orthorhombic Sr₂CrO₄Cl in Pbcm, V_O× (site 2 of 2), 32-atom simulation cell
functional: r2SCAN+rVV10
net spin moment of the cell: 6 μB
largest spin moment on one atom: 1.865 μB

LaGa2 in P6/mmm, neutral Ga vacancy, 24-atom cell
functional: PBEsol
density of states within about 0.4 eV of the Fermi level: 0.663 states/eV per atom